Simulation summary

## clean p(2×2) Si(100) with tilted (buckled) surface dimers and adsorbed SiCl4, molecular adsorption, coverage 0.85 nm⁻²
r2SCAN+rVV10 results
remark: at best metastable, as a reacted form is lower in r2SCAN+rVV10
shortest non-bonded adsorbate Cl to surface Si distance: 3.23 Å
largest change in Si–Cl bond distance upon adsorption: 0.016 Å

## adsorbed SiH3Cl on clean CoSi2(111) with a Si–Co–Si triple layer as the outermost layer, molecular adsorption, coverage 0.91 nm⁻²
r2SCAN+rVV10 results
remark: at best metastable, as a reacted form is lower in r2SCAN+rVV10
shortest non-bonded adsorbate Cl to surface Si distance: 3.74 Å
largest change in Si–Cl bond distance upon adsorption: 0.006 Å
largest change in Si–H bond distance upon adsorption: 0.002 Å